First-principles data

rev-vdW-DF2//r2SCAN+rVV10 run on OH-terminated amorphous Al₂O₃ (7.2 OH nm⁻²), reaction WOCl4 → WOCl3* + Cl* at a full inhibitor layer of aniline (bound by aniline + OH* → C6H6N* + H2O; 4.5 per nm²), less one molecule per cell,, simulation cell cross-section 1.11 nm² (remark: not checked against measurements; one patch of a glass that a learned potential made; the slab has a lower form) finished: energy change of reaction from isolated reactants to adsorbed products = 1.24 eV
transition-state theory on optB88-vdW//r2SCAN+rVV10 run on Mo(110) with a (2×1) array of threefold-coordinated O adatoms at a coverage of 0.5 ML, reaction HfCl4 → HfCl3* + Cl* at a full inhibitor layer of butanethiol (bound by BuSH → C4H9S* + ½ H2; 5.0 per nm²), less one molecule per cell,, 1.82 nm² supercell, gas pressure 10 Pa (remark: not checked against measurements; from a constrained structure, not a true saddle; the inhibitors move aside, over an unknown barrier; the product can fall back, so it assumes a further step that takes 1 s; the reference layer relaxed to a lower form; the top may be a constrained point on the way into the layer; with estimated vibrations) finished: common logarithm of the net per-site reaction rate in s⁻¹ at 150 °C, competition from other reactions ignored = -4.5, common logarithm of the net per-site reaction rate in s⁻¹ at 250 °C, competition from other reactions ignored = -6.2, common logarithm of the net per-site reaction rate in s⁻¹ at 350 °C, competition from other reactions ignored = -7.4
rev-vdW-DF2//r2SCAN+rVV10 run on clean Cu(111) surface, reaction Ru(EtCp)(dmpd) → C14H19Ru* + H* (by C-H scission; Ru(EtCp)(dmpd) = (2,4-dimethylpentadienyl)(ethylcyclopentadienyl)ruthenium) at a full inhibitor layer of butanethiol (bound by BuSH → C4H9S* + ½ H2; 6.1 per nm²), less one molecule per cell,, simulation cell cross-section 1.48 nm² (remark: not checked against measurements; a product has no bond to the surface, and might desorb) finished: energy change of reaction from isolated reactants to adsorbed products = 0.85 eV
transition-state theory on r2SCAN+rVV10 run on clean W(110) surface, reaction [C4H9S]* + Ru(tmm)(CO)3 → [C4H9S]Ru(tmm)(CO)2* + CO (Ru(tmm)(CO)3 = tricarbonyl(trimethylenemethane)ruthenium) at a full inhibitor layer of butanethiol (bound by BuSH → C4H9S* + ½ H2; 6.1 per nm²), less one molecule per cell,, 1.48 nm² supercell, gas pressure 10 Pa (remark: not checked against measurements; from a constrained structure, not a true saddle; the reference layer relaxed to a lower form; the top may be a constrained point on the way into the layer; with estimated vibrations) finished: log10 of the pre-exponential factor for the reaction from the adsorbed state in s⁻¹ at 250 °C = 12.1, base-10 logarithm of the unimolecular rate constant from the adsorbed state in s⁻¹ at 250 °C = -9.8
transition-state theory on HSE06-D3(BJ)//r2SCAN+rVV10 run on OH-terminated amorphous SiO₂ (4.1 OH nm⁻²), reaction O-H* + MoO2Cl2 → O-MoO2Cl* + HCl at a full inhibitor layer of phenylphosphonic acid (bound by PhPO3H2 + OH* → PC6H6O3* + H2O; 3.4 per nm²), 1.45 nm² supercell, gas pressure 10 Pa (remark: not checked against measurements; a higher saddle may lie on the way; a surface atom is drawn up, over an unknown barrier; an unconfirmed saddle; one patch of a glass that a learned potential made; the slab has a lower form; with estimated vibrations) finished: common logarithm of the net per-site reaction rate in s⁻¹ at 250 °C, competition from other reactions ignored = -13.4, common logarithm of the net per-site reaction rate in s⁻¹ at 400 °C, competition from other reactions ignored = -10.6, common logarithm of the net per-site reaction rate in s⁻¹ at 550 °C, competition from other reactions ignored = -8.8
transition-state theory on optB88-vdW//r2SCAN+rVV10 run on clean Ru(0001) surface, H2O adsorbed on a full inhibitor layer of N,N-dimethylaniline (bound by PhNMe2 → C8H10N* + ½ H2; 1.9 per nm²), simulation cell cross-section 1.57 nm² (remark: r2SCAN+rVV10 missed its lab check on layers' densities and losses) finished: Arrhenius E_a for molecular desorption at 250 °C = 0.33 eV, decadic logarithm of the molecular desorption rate constant in s⁻¹ at 150 °C = 10.6, decadic logarithm of the molecular desorption rate constant in s⁻¹ at 250 °C = 11.4, decadic logarithm of the molecular desorption rate constant in s⁻¹ at 350 °C = 11.9, decadic logarithm of the molecular desorption rate constant in s⁻¹ at 450 °C = 12.2
transition-state theory on r2SCAN+rVV10 run on bare cubic TaN(100), distorted, reaction [C4H9O3P]H* + MoCl5 → [C4H9O3P]MoCl4* + HCl at a full inhibitor layer of butylphosphonic acid (bound by BuPO3H2 → PC4H10O3* + ½ H2; 5.2 per nm²), less one molecule per cell,, 1.54 nm² supercell, gas pressure 10 Pa (remark: not checked against measurements; a structure isn't fully relaxed; an upper limit; each molecule is taken to wait as the bound ion; from a constrained structure, not a true saddle; the adsorbed precursor is ionized, so this holds only at about one per cell; the final products' energy is unknown; the ideal slab's distortion is peculiar to this cell; the reference layer relaxed to a lower form; the true top may be higher; with estimated vibrations) finished: common logarithm of the net per-site reaction rate in s⁻¹ at 250 °C, competition from other reactions ignored = -12.3, common logarithm of the net per-site reaction rate in s⁻¹ at 400 °C, competition from other reactions ignored = -7.3, common logarithm of the net per-site reaction rate in s⁻¹ at 550 °C, competition from other reactions ignored = -4.1
transition-state theory on optB88-vdW//r2SCAN+rVV10 run on amorphous WO₃, OH coverage 4.1 nm⁻² (native WOx model), reaction Ru(chd)(CO)3 → Ru(chd)(CO)2* + CO (Ru(chd)(CO)3 = tricarbonyl(1,3-cyclohexadiene)ruthenium), 1.46 nm² supercell, gas pressure 10 Pa (remark: r2SCAN+rVV10 missed its lab check on sticking probabilities; a lower path may exist; one patch of a glass that a learned potential made) finished: common logarithm of the net per-site reaction rate in s⁻¹ at 150 °C, competition from other reactions ignored = -9.0, common logarithm of the net per-site reaction rate in s⁻¹ at 250 °C, competition from other reactions ignored = -7.2, common logarithm of the net per-site reaction rate in s⁻¹ at 350 °C, competition from other reactions ignored = -6.0, common logarithm of the net per-site reaction rate in s⁻¹ at 450 °C, competition from other reactions ignored = -5.1